4H-CSi, Er on the C site, 4H polytype, Er displaced from the quasi-cubic C site into a vacancy-interstitial-like configuration, q = +3 by DFT (r2SCAN) → distance from Er to Si (the nearest Si among the neighbors of Er and of its starting site) 2.35 Å, stretching force constant between Er and Si (the nearest Si among the neighbors of Er and of its starting site) 15.6 eV/Å², distance from Er to Si (the 2nd nearest Si among the neighbors of Er and of its starting site) 2.37 Å, stretching force constant between Er and Si (the 2nd nearest Si among the neighbors of Er and of its starting site) 17.7 eV/Å², distance from Er to C (the 2 nearest C among the neighbors of Er and of its starting site) 2.42 Å, stretching force constant between Er and C (the 2 nearest C among the neighbors of Er and of its starting site) 5.6 eV/Å²